DFT results

crystal	space group	method	largest atomic magnetic moment [μB]	volume magnetization μ0M [T]	spin polarization ratio at the Fermi energy (absolute value) [%]	magnetic energy difference ΔE = E_other − EFM (lowest-energy other order) [meV per magnetic atom]
cubic Mn2Pb2O7	Fd-3m, cubic	r2SCAN meta-GGA	2.43	0.38	64	44